[r2SCAN] V5Au in Cmmm, neutral Au vacancy, 24-atom cell: density of states N(E) averaged over approximately E_F ± 0.4 eV = 1.072 states/eV per atom
[HISS] Y6Ge2SbSe3 in P-1: density of states N(E) averaged over approximately E_F ± 0.4 eV = 0.166 states/eV per atom
[PBEsol] Ni3Ti-type TiPd3, ruthenium incorporated on the titanium sublattice (site 1 of 2), 1 out of 12: density of states N(E) averaged over approximately E_F ± 0.4 eV = 0.490 states/eV per atom, spin polarization ratio near the Fermi energy = -2.24 %, total magnetization of the cell = 2.997 μ_B, maximum atom-resolved spin moment = 1.686 μ_B
[LDA (VWN)] intermetallic Mg2NiAg in Fm-3m, cubic, gold incorporated on the silver sublattice, 1 out of 8: density of states N(E) averaged over approximately E_F ± 0.4 eV = 0.421 states/eV per atom
[PBEsol] Zr3InC (zirconium indium carbide) in Pm-3m, cubic, niobium incorporated on the zirconium sublattice, 8.33% Nb substitution (remark: doubtful: the cells may differ in a second way, such as a distortion that only some of them made, so their differences needn't come from the stated change): density of states N(E) averaged over approximately E_F ± 0.4 eV = 0.556 states/eV per atom
[r2SCAN+SOC] Hf7TiC8 (hafnium titanium carbide) in C2/m, monoclinic, scandium incorporated on the hafnium sublattice (site 4 of 4), 7.14% Sc substitution: density of states N(E) averaged over approximately E_F ± 0.4 eV = 0.146 states/eV per atom
[r2SCAN] Cr4AgZnS8 (chromium silver zinc sulfide) in I-4m2, tetragonal, neutral silver on the chromium site, periodic cell with 28 atoms: density of states N(E) averaged over approximately E_F ± 0.4 eV = 0.357 states/eV per atom, spin polarization ratio near the Fermi energy = 41.75 %, total magnetization of the cell = 17.96 μ_B, maximum atom-resolved spin moment = 2.977 μ_B
[r2SCAN] Pd5Ag2Te in I4mm, neutral Ag-on-Pd antisite (12-fold site), 32-atom cell: density of states N(E) averaged over approximately E_F ± 0.4 eV = 0.413 states/eV per atom